DFT results

- Al1 P1 Pd2 Ti2 (R3m): DFT-LDA formation energy -0.67 eV/atom
- ZrMoO4 (P21): DFT (PBE) (remark: doubtful: it includes the strain energy of another functional's geometry) formation energy -2.49 eV/atom
- Mo1 Se3 Te1 W1 (P3m1): PBE+D3(BJ) formation energy -0.49 eV/atom
- Nb1 O4 Sc1 (P-4m2): r2SCAN+D3(BJ)-ATM formation energy -3.26 eV/atom
- Co1 La1 Pd1 Si2 (I-4m2): DFT (PBEsol) formation energy -0.83 eV/atom
- Ca2 O6 Sn1 Ti1 (I4/m): DFT (PBE) formation energy -2.67 eV/atom
- La1 O4 Ta1 (Pmn21): DFT (PBE) (remark: doubtful: it includes the strain energy of another functional's geometry) formation energy -3.10 eV/atom
- ZrHfSiN (R3m): DFT (PBEsol) formation energy -1.20 eV/atom
- Ge1 Hf1 O8 Ti2 (Pm): DFT (PBEsol) formation energy -2.77 eV/atom
- ScLuO3 (P21/m): DFT (PBEsol) formation energy -3.66 eV/atom
- Co3 Pd1 (C2/m), FM spin arrangement: DFT (PBEsol) formation energy 0.09 eV/atom
- Ca1 Cl4 Pb1 (P4/nmm): rev-vdW-DF2 formation energy -1.73 eV/atom
- Ga4P3As (Amm2): DFT (r2SCAN) formation energy -0.50 eV/atom
- Ir1 Ni1 Pt2 Si4 (Pm): DFT-LDA (remark: doubtful: it includes the strain energy of another functional's geometry) formation energy -0.73 eV/atom
- Ni1 Pt1 Si1 (P63/mmc): DFT (PBEsol) formation energy -0.54 eV/atom
- Ni1 Pt2 Si4 Ti1 (Pm): r2SCAN+rVV10 (remark: doubtful: it includes the strain energy of another functional's geometry) formation energy -0.55 eV/atom